Crystal; Symmetry; Functional; Formation energy from the elements [eV/atom]
trigonal Al5GaSbAs5; P3m1, #156; PBEsol; -0.33
hexagonal ZnTi2; P-62m, #189; LDA; -0.03